{"compound": "4H-AgI", "space_group": "P63mc", "system": "sheet, 2 layers", "method": "optPBE-vdW", "conduction band minimum below the vacuum level [eV]": 4.1}
{"compound": "Pd3Au3Ag", "space_group": "P63/m", "method": "DFT-PBEsol", "remark": "without LO-TO splitting", "highest Γ-point phonon frequency [1/cm]": 191}
{"compound": "Zr2TiGaC", "space_group": "Cmcm", "method": "SevenNet-l3i5 (machine-learned potential)", "arithmetic mean of the Voigt and Reuss shear moduli [GPa]": 47.44, "E_Hill [GPa]": 125.3, "highest phonon frequency at q = 0 for the cell used in the calculation [1/cm]": 552.8, "energy relative to the composition-weighted average of Ti3GaC and Zr3GaC in their Cmcm forms [meV atom⁻¹]": 10.91, "Hill-averaged Poisson ratio": 0.320, "isotropic aggregate VP [km s⁻¹]": 5.408}
{"compound": "Mo4W2Nb", "space_group": "Fmmm, #69", "method": "DFT (r2SCAN)", "calculated band-gap energy [eV]": 0.0}